DFT results

r2SCAN+rVV10 run on Ba₅Nb₂O₁₁ (C2/c, No. 15) finished: density ρ = 6.07 g/cm^3, decomposition energy (negative if stable) = -8 meV/atom, atomization energy per atom = 6.15 eV atom⁻¹
r2SCAN run on MgN₄Ta₂ (Cmcm, No. 63) finished: density ρ = 9.45 g/cm^3, decomposition energy (negative if stable) = 89 meV/atom, atomization energy per atom = 6.46 eV atom⁻¹
r2SCAN+rVV10 run on HfOZr₃ (Pm-3m, No. 221) finished: density ρ = 8.42 g/cm^3, decomposition energy (negative if stable) = 38 meV/atom, atomization energy per atom = 6.71 eV atom⁻¹, electronic density of states at the Fermi level N(E_F) = 0.67 per eV per atom
r2SCAN+rVV10 run on 211 MAX phase AlCNb₂ finished: density ρ = 6.45 g/cm^3, decomposition energy (negative if stable) = 3 meV/atom, atomization energy per atom = 6.85 eV atom⁻¹, electronic density of states at the Fermi level N(E_F) = 0.38 per eV per atom; vs experiment: density = 6.44 g/cm³ (ceramic)
r2SCAN run on N₄UZr₃ (P2/c, No. 13) finished: density ρ = 9.30 g/cm^3, decomposition energy (negative if stable) = 38 meV/atom, atomization energy per atom = 7.04 eV atom⁻¹, electronic density of states at the Fermi level N(E_F) = 0.51 per eV per atom
r2SCAN run on MoTc₂Ti (Fm-3m, No. 225) finished: density ρ = 9.50 g/cm^3, decomposition energy (negative if stable) = -50 meV/atom, atomization energy per atom = 6.11 eV atom⁻¹, electronic density of states at the Fermi level N(E_F) = 0.32 per eV per atom
r2SCAN run on tetragonal O₄SmV (I4₁/amd, No. 141) finished: density ρ = 5.22 g/cm^3, decomposition energy (negative if stable) = -237 meV/atom
r2SCAN run on Au₉NO₁₁Si₂ (P1, No. 1) finished: density ρ = 9.01 g/cm^3, decomposition energy (negative if stable) = 230 meV/atom, atomization energy per atom = 3.95 eV atom⁻¹, electronic density of states at the Fermi level N(E_F) = 0.15 per eV per atom